Simulation summary

Sc5Pt4Si6 in Immm, face: (1 0 0) by r2SCAN meta-GGA → γ_(100) for the most stable termination 1.73 J m-2
Sr2Nb5O9 in P4/mmm, face: (1 0 0) by r2SCAN meta-GGA → γ_(100) for the most stable termination 0.83 J m-2
Sc5Zn2Sb in I4/mcm, face: (1 0 0) by r2SCAN+rVV10 → γ_(100) for the most stable termination 1.48 J m-2, work function of the most stable (100) termination 3.29 eV